Calculated properties

NbFeSb half-Heusler, elements: Fe and Nb | DFT (r2SCAN) | ΔE for the lowest-energy Fe↔Nb site swap: 4.01 eV